Within HSE06, the (010) surface of orthorhombic V9Cu (Cmmm) (4.0-Å-thick slab) (remark: doubtful: it includes the strain energy of another functional's geometry) is found to have a surface energy of 2.48 J/m².
orthorhombic Lu6Zn5Si (Cmmm) was studied in PBEsol, where its volume equals 19.9 Å³ per atom.
Within HSEsol, a (110)-cut slab of Ti2MoAl (ca. 14 Å thick, outermost titanium exchanged for niobium) is found to have a computed band gap of 0.00 eV.
The (110) surface of MnNi2Zn (Fm-3m) (6.0 Å film) was studied in r²SCAN+rVV10, where its surface energy equals 2.24 J/m².
An Ag substitutional on Cu (AgCu) in monoclinic La2Pd2Cu (C2/m) (1 in every 6 substituted) was studied in PET-OMat-S (machine-learned potential), where its substitution energy equals -0.20 eV.
The (010) surface of monoclinic Sc6ZnSe5 (C2/m) (17.2-Å-thick slab) was studied in HISS, where its density of states within about 0.2 eV of the Fermi level equals 0.316 states/eV per atom.
Au substituting for Ag in AgCd2GaS4 (Pmn21) (1 in 4) was studied in MACE-MPA-0 (machine-learned potential), where its substitution energy equals 0.66 eV.
Y5AuCu4 (P4/mmm) was studied in PBEsol, where its elastic constant C33 equals 120.6 GPa, its elastic constant C44 equals 38.66 GPa, its Poisson's ratio (Hill average) equals 0.309, its longitudinal speed of sound in a polycrystal equals 4.202 km/s, its transverse speed of sound in a polycrystal equals 2.209 km/s and its elastic Debye temperature equals 268.3 K.
A Co substitutional on Cu (CoCu) in monoclinic Cu2Al2SSe3 (C2) (doped with 25% cobalt) was studied in WC, where its net spin moment of the cell equals 2 μB and its largest spin moment on one atom equals 1.674 μB.
Within MACE-MPA-0 (machine-learned potential), triclinic Pd13Si2 (P-1) is found to have a volume of 15.1 Å³ per atom.
orthorhombic NbPb2 (Fddd) was studied in LAK, where its density of states within about 0.4 eV of the Fermi level equals 0.517 states/eV per atom.
The (10-11) surface of rhombohedral La6Al7 (R-3m) (14.9-Å-thick slab) was studied in PBEsol, where its density of states within about 0.2 eV of the Fermi level equals 0.874 states/eV per atom.
Within PBEsol, tetragonal Y3Lu3Ru4Ni2 (I4/mmm) is found to have a longitudinal speed of sound in a polycrystal of 4.375 km/s, a transverse speed of sound in a polycrystal of 2.315 km/s and an elastic Debye temperature of 293.1 K.
Within PBEsol, a two-dimensional crystal of W3MoS4Te4 is found to have a computed widest gap near the Fermi level of 1.322 eV and a computed gap between filled and empty levels of 1.322 eV.
Within r²SCAN+rVV10, monoclinic Pb3SSeTe (P2_1/m) is found to have a computed smallest direct gap of 1.301 eV.
Within r2SCAN, the (010) surface of orthorhombic Sc2BiSbO8 (Cmmm) (3.5-Å-thick slab) is found to have an electron affinity of 5.27 eV.